With PBEsol, we obtain for the band of the O-H stretch of hydrogen-bonded OH bonded to Ge (the higher in wavenumber of 2 such; one mode per cell) at the reacting site before the step Ge-O-H* + HfCl4 → Ge-O-HfCl3* + HCl (earlier: GeCl4 binds at O-H and loses Cl as HCl, then H2O replaces the grafted group's Cl with OH, releasing HCl (three times)) on hydroxylated α-cristobalite SiO2(101) (single silanols, 4.9 OH/nm²) (1.6 nm² surface cell) (remark: not checked against measurements; rough, from few k-points) an IR intensity per cell summed over both in-plane directions of 1600 km/mol.
With r2SCAN+rVV10, we obtain for the band of the torsion of CH3 bonded to N (mixed with the Hf-N stretch of N bonded to two C and Hf; torsion of CH3 bonded to C; one mode per cell) at the reacting site after the step Si-H* + Hf(NEtMe)4 → Si-Hf(NEtMe)3* + HNEtMe on fully H-covered Si(111) surface (one terminal H per first-layer Si) (1.2 nm² surface cell) (remark: not checked against measurements; the product may have lower forms) an IR intensity per cell with the field normal to the surface of 0.1 km/mol.